{"formula": "K2GeF6", "sg": "P-3m1", "case": "+1.5% uniaxial strain along [0001]", "xc": "GGA-PBEsol", "average transverse strain [%]": -0.240}
{"formula": "NbTiN2", "sg": "P4/mmm", "case": "+2% biaxial (100) strain at constant perpendicular cell length", "xc": "MS2", "electronic DOS in a window of about ±0.2 eV centered on the Fermi energy [states/eV per atom]": 0.460, "average Fermi velocity [10⁵ m/s]": 7.815}